We ran r²SCAN+rVV10 on one NO molecule in amorphous SiOCN with 11% H (modelled as Si40O40N18C10H14) (at one cell's bottleneck, in a ring of 8 Si, 1 C, 2 N and 5 O atoms, centred 2.2 Å from the nearest atom of the undisturbed glass, closest contact O to H 2.24 Å, at the transition state) (remark: the glass is a bond-switching model; the search can miss sites where the gas takes an electron or reacts; the top is approximate, as no saddle converged) and found that its highest harmonic frequency of the guest (host atoms fixed) is 1950 cm^-1, its 2nd highest harmonic vibrational wavenumber of the guest in the rigid glass is 220 cm^-1, its harmonic vibrational frequency of the guest's 3rd highest mode with the glass atoms frozen is 190 cm^-1, its 4th highest harmonic vibrational wavenumber of the guest in the rigid glass is 180 cm^-1 and its 5th highest harmonic vibrational wavenumber of the guest in the rigid glass is 150 cm^-1. We ran r²SCAN molecular dynamics on one impact of a neutral 5 eV H atom on clean Cu(111) surface (incident along the normal, aimed at a point 0.1 Å from the highest Cu atom, on a line that passes 0.10 Å from Cu at the top and 1.36 Å from Cu 2.1 Å below the top, slab at 0 K, depths below the host's highest atom, negative above it) (remark: one trajectory, not a mean; leaves out the loss to the electrons, which may be larger) and found that its projectile depth position (t = 0.3 fs) is -2.81 Å, its projectile depth position (t = 2.2 fs) is -2.18 Å, its projectile depth position (t = 4 fs) is -1.54 Å, its projectile depth position (t = 6.2 fs) is -0.90 Å, its projectile depth position (t = 6.5 fs) is -0.90 Å and its projectile depth position (t = 8.5 fs) is -1.44 Å. We ran HSE06-D3(BJ)//r²SCAN+rVV10 on the reaction O-[C3H9Si]* + Hf(NMe2)4 → O-Hf(NMe2)3* + [C3H9Si]NMe2 (Hf(NMe2)4 = tetrakis(dimethylamido)hafnium) at a full inhibitor layer of (dimethylamino)trimethylsilane (bound by SiMe3(NMe2) + H* → SiC3H9* + C2H7N; 2.7 per nm²), less one molecule per cell, on amorphous MoO$_3$ slab with a surface OH density of 4.1 per nm², modeling the native oxide on molybdenum (1.46 nm² cell) (remark: not checked against measurements; a structure isn't fully relaxed; its electronic state is in doubt; may be too low, as electrons probably enter the slab's coarsely sampled conduction band; one patch of a glass that a learned potential made) and found that its reaction energy to the fully separated products, referenced to the separated reactants is -0.10 eV. We ran PBE0-D3(BJ)/SMD//B3LYP-D4 on the aqueous cleavage of the In-O bond of In(OH)2(H2O)-OIn(OH)2(H2O) (a cluster model of In2O3) by HF2⁻ with NH4⁺ (3 further explicit waters, etchant at 1 mol/L, its parts already together, a path on which the metal first binds the new group) (remark: this method missed its lab check; includes the metal's uptake of water; the metal may hold too few waters; forms with a further bridge, which can be much lower, were left out) and found that its free energy of the pre-reaction complex with respect to the isolated reactants at 25 °C is -53.4 kJ/mol, its relative Gibbs energy of TS1 (In-F formation, 25 °C, separated reactants taken as zero) is -43.6 kJ/mol, its free energy at 25 °C of the intermediate with the bond unbroken and a new non-aqua ligand on the metal centre, relative to the isolated reactants is -63.3 kJ/mol and its relative free energy of the product complex (PC) at 25 °C, with the sum of the isolated reactants set to zero is -30.9 kJ/mol.